According to TPSS, PbCd4Se5 (space group R3m) has an effective mass of electrons of 0.19 m_e.
At the DFT-LDA level, hexagonal MgHCl (space group P6₃/mmc) (+0.75% isotropic strain within the (112̄0) plane) shows an effective mass of electrons of 0.38 m_e.
At the r²SCAN level, tetragonal Ba₂OPo (space group P4/nmm) shows an effective mass of electrons of 0.36 m_e.
At the rVV10 level, triclinic C₇H₅NO₅ (space group P1̄) (-0.8% isotropic strain within the (100) plane) (remark: doubtful) shows an effective mass of electrons of 3.32 m_e.
At the HSE level, rhombohedral Al₂Mg₃O₆ (space group R3m) shows an effective mass of electrons of 0.37 m_e.
According to GGA-PBEsol, monoclinic LaCN₂Cl (space group P2₁/m) (-2.4% isotropic strain within the (001) plane) has an effective mass of electrons of 1.30 m_e.
At the rVV10 level, monoclinic XeC₂O₄F₂ (space group C2/m) (at p = 1.5 GPa) shows an effective mass of electrons of 2.05 m_e.
According to HSE, rhombohedral Al₂Ga₂Sc₃N₇ (space group R3m) (+1.2% [112̄0] uniaxial strain) (remark: doubtful) has an effective mass of electrons of 0.44 m_e.
At the WC level, tetragonal LiBGeS₄ (space group I4̄) shows an effective mass of electrons of 1.05 m_e.
At the DFT-LDA level, BeSe (space group P63/mmc) shows an effective mass of electrons of 0.42 m_e.
According to TM, rhombohedral MgCaO₄ (space group R3̄) (P1̄ configuration, 50% heteroatomic pairs) has an effective mass of electrons of 1.18 m_e.
At the r²SCAN level, BaLuLiTe3 (space group P21/m) shows an effective mass of electrons of 0.39 m_e.
At the DFT-LDA level, SnSi5C6 (space group R3) (-3% uniaxial strain along [0001]) shows an effective mass of electrons of 0.33 m_e.
At the DFT-LDA level, monoclinic C₃Cl₃N₃ (space group C2/c) (at p = 8 GPa) shows an effective mass of electrons of 2.30 m_e.
According to HSE, orthorhombic MgCa₂Te₃ (space group Immm) (remark: doubtful) has an effective mass of electrons of 0.35 m_e.
At the GGA-PBEsol level, monoclinic BiAs₃Se₆ (space group P2₁/m) (-0.75% isotropic strain within the (001) plane) shows an effective mass of electrons of 0.14 m_e.
According to r2SCAN+rVV10, an ultrathin sheet of BiSbSe₃ has an effective mass of electrons of 0.13 m_e.
At the rVV10 level, C12O12Ru4S4 (space group I-43m) (at 1.5 GPa) shows an effective mass of electrons of 3.00 m_e.
According to HSE, KNaPH (space group P3m1) has an effective mass of electrons of 0.29 m_e.
At the AM05 level, triclinic Pb₂ZnMg₃S₄Se₂ (space group P1) (in the unit cell of Mg₃ZnCd₂S₄Se₂) shows an effective mass of electrons of 0.77 m_e.
According to GLLB-SC, Rb2ZnSnTe4 (space group I-42m) (-1% uniaxial strain along [001]) has an effective mass of electrons of 0.36 m_e.
According to r2SCAN+D3(BJ), C6H6Cl2N2O (space group P-1) (remark: doubtful) has an effective mass of electrons of 3.47 m_e.
At the GGA-PBEsol level, HfCSi2O8 (space group P3) shows an effective mass of electrons of 0.65 m_e.
According to HSE, rhombohedral BiCsS₂ (space group R3m) has an effective mass of electrons of 0.25 m_e.